First-principles data

Calculations on a Ga atom (neighbours O at 1.84, 1.86, 1.87 and 1.88 Å; nearest metal Zn at 2.97 Å; 4.47 Å from the defect) at an O vacancy (charge +1; the missing O was bonded to 1 Ga and 2 Zn; nearest metals Ga at 1.6 Å, Zn at 2.0 Å, Zn at 2.4 Å, Ga at 2.7 Å and Ga at 2.7 Å) in amorphous InGaZnO4 generated with a cooling rate of 270 K/ps with LAK on r²SCAN geometries (remark: a learned potential made the glass; this form is never the stable one in HSE06) yield an atomic s spin population ρs in the PAW sphere of 0.004 electrons, a p contribution to the atom's net spin in its projector augmented-wave (PAW) sphere of 0.004 electrons and a d spin density integrated over the atom's PAW sphere of 0.001 electrons.